SrLaNiO4 [I4mm]
functional: DFT (PBEsol)
net magnetic moment μ: 0.03 μB/atom

La2Zn5Sn [P2_1/m], neutral zinc on the tin site, 32-atom supercell
functional: DFT (r2SCAN)
density of states within about 0.4 eV of the Fermi energy: 0.509 states/eV per atom

Ti2MoPd [Fm-3m], neutral vacant titanium site, supercell size: 32 atoms, reference: pure elements
functional: SevenNet-l3i5 (machine-learned potential)
ΔEf: 2.18 eV

CsCaMnCl6 [C2]
functional: DFT (PBEsol)
remark: without LO-TO splitting
highest-frequency Γ mode without LO–TO splitting: 341 cm⁻¹

Ta5VC3 [P3m1], neutral vacant vanadium site, 36-atom supercell
functional: r2SCAN+SOC
density of states within about 0.4 eV of the Fermi energy: 0.330 states/eV per atom

LiH3SO [C2/m]
functional: PBEsol+D3
remark: doubtful
harmonic mean of the directional hole effective masses: 1.671 m0

K3AlO3 [C2/m], neutral vacant potassium site (site 2 of 3), 28-atom supercell
functional: DFT (PBEsol)
net spin magnetization integrated over the cell: 1 Bohr magnetons
largest atomic spin magnetic moment: 0.146 Bohr magnetons

TiTaWAl [F-43m], Nb substituting for Ti, 1 in 8
functional: BEEF-vdW
remark: doubtful
density of states within about 0.4 eV of the Fermi energy: 0.793 states/eV per atom

NiAu2Sn4 [C2/m], (001) surface, 11.5 Å film
functional: DFT (r2SCAN)
specific surface energy: 0.89 J/m²

KGeH3 [Pm], Sn substituting for Ge, 1 in 6
functional: hybrid DFT (HSE06)
lattice constant a: 7.450 Å
unit-cell edge length b: 4.784 Å
unit-cell parameter c: 5.443 Å
average bond length at the dopant site (3 nearest neighbors): 1.790 Å
relative change in volume per atom: 2.561 %

CaC6 [R-3m], La substituting for Ca, 1 in 8
functional: vdW-DF2
remark: doubtful: it includes the strain energy of another functional's geometry
substitutional energy: 0.02 eV

Nb7Mo(100) [I4/mmm], 4.6 Å thick layer
functional: hybrid DFT (HSE06)
calculated energy gap: 0.00 eV